First-principles data

4H-SiC, carbon–hydrogen complex (C(i)–H(i)), 4H polytype, charge 0, spin 1/2, about Cs symmetry, nucleus: C with 1 C at 1.40 Å and 2 Si at 1.77 to 1.78 Å, part of the defect and with the most spin | r²SCAN on HSE06 geometries (remark: in a test radical the isotropic part was over 25% off the all-electron value) | carbon-13 contact hyperfine coupling: 87.7 MHz | b(¹³C) (where A∥ = a + 2b): 57.7 MHz
diamond (C), vacancy (V(C)), charge +1, spin 1/2, about C2v symmetry, nucleus: C with 4 C at 1.50 to 1.56 Å, 1.5 Å from the atom with the most spin, mean of 4 alike | PBEsol on HSE06 geometries | carbon-13 contact hyperfine coupling: -10.6 MHz | b(¹³C) (where A∥ = a + 2b): 1.01 MHz | Voronoi spin population of the atom: 0.002 electrons